## InMoO4 (P2_1/c)
SevenNet-0 (machine-learned potential) results
volume: 12.6 Å³/atom

## Hg2Ir3Mo2Ni (I4mm)
r2SCAN meta-GGA results
formation energy: 0.03 eV/atom